Calculated properties

Crystal  System  Functional  Quadrupolar coupling constant χ of oxygen-17 [MHz]  Spin density integrated over the atom's Voronoi cell [electrons]
sapphire (alumina)  C on the O site (CO), charge +3, spin 1/2, about C1 symmetry, nucleus: O with 4 Al at 1.85 to 1.97 Å, 2.52 Å from the atom with the most spin  r²SCAN on HSE06 geometries  2.66  0.046
low quartz (silica)  Au on the Si site (AuSi), charge +1, spin 1, about C1 symmetry, nucleus: O with 1 Si at 1.67 Å and 1 Au at 1.89 Å, 1.89 Å from the atom with the most spin, mean of 2 alike  r²SCAN on HSE06 geometries  -7.67  0.321